First-principles data

| Formula | Space group | Theory | Theoretical band gap with spin-orbit coupling [eV] |
|---|---|---|---|
| W$_{2}$CoRh$_{5}$ | Amm2 | r2SCAN | 0.00 |
| Mg$_{3}$Au$_{2}$Pb | P4/mmm | r2SCAN | 0.00 |
| Hf$_{3}$Pd$_{4}$P$_{4}$ | Pm | HSE06 | 0.00 |
| Hf$_{3}$Ru$_{2}$Ir | P4/mmm | r2SCAN | 0.00 |
| Ca$_{2}$LaNi$_{2}$Pt$_{7}$ | R$\bar{3}$m | r2SCAN | 0.00 |
| ordered CaNi$_{2}$Sb$_{0.5}$As$_{1.5}$ | P$\bar{4}$m2 | r2SCAN | 0.00 |
| SrCa$_{5}$Br$_{12}$ | C2/m | HSE06 | 5.68 |
| CoRh$_{3}$Ir$_{12}$ | P4/mmm | r2SCAN | 0.00 |
| PdPt$_{3}$As | Cmcm | r2SCAN | 0.00 |
| LuPtP | P$\bar{6}$m2 | HSE06 | 0.00 |
| V$_{2}$WMn | F$\bar{4}$3m | r2SCAN | 0.00 |
| Cs$_{3}$Tl$_{2}$Te$_{4}$ | C2/c | r²SCAN+rVV10 | 0.00 |
| Ba$_{2}$Cu$_{3}$Au | Fmmm | r2SCAN | 0.00 |
| W$_{5}$Mo$_{4}$ | I4/mmm | r2SCAN | 0.00 |
| ordered ZrGe$_{0.5}$Si$_{0.5}$Te | P$\bar{4}$m2 | HSE06 | 0.00 |
| CoPd$_{2}$Pt$_{8}$ | C2/m | r2SCAN | 0.00 |